compound  symmetry  case  functional  E<sub>surf</sub> [J/m2]
orthorhombic BaF<sub>4</sub>OTi  Pbcm  (010) facet, top layer 3 F, then Ba  DFT (r2SCAN)  0.4
Zr5AgSn3  P63/mcm  (0001) surface, ending in half a plane of Zr2Ag over Zr3Sn3  DFT (r2SCAN)  1.5
In4SbAs3  P-43m  (100) surface, ending in half a plane of As over 2 In  r²SCAN+rVV10  0.8
Sc3Hf2Si4  P41212  (110) surface, ending in Sc5Si4 over 2 Si  DFT (r2SCAN)  1.6
monoclinic GeO<sub>5</sub>SnSr  C2/c  (130) facet, top layer 2 O, then O  DFT (r2SCAN)  1.4
La3AgSnS7  P63  (10-10) surface, ending in half a plane of Ag over 2 S  DFT (r2SCAN)  0.7
orthorhombic LaPd<sub>5</sub>Si<sub>2</sub>  Immm  (100) facet, top layer LaPd<sub>5</sub>Si<sub>2</sub>, then LaPd<sub>5</sub>Si<sub>2</sub>  DFT (r2SCAN)  1.4
tetragonal BeMgTe<sub>2</sub>  I-42d  (101) facet, top layer half a layer of Te, then Be  r²SCAN+rVV10  0.8
cubic Ba<sub>4</sub>Si<sub>23</sub>  Pm-3n  (110) facet, top layer half a layer of BaSi, then Si  DFT (r2SCAN)  0.5
rhombohedral La<sub>3</sub>O<sub>6</sub>Rh  R-3  (10-11) facet, top layer half a layer of Rh, then 2 O  DFT (r2SCAN)  1.3
orthorhombic manganese orthogermanate  Pbam  (101) facet, top layer O, then O  r²SCAN+U  1.0
stannite Cu<sub>2</sub>SiTe<sub>4</sub>Zn  -  (001) facet, top layer half a layer of Cu, then 2 Te  r²SCAN+rVV10  0.5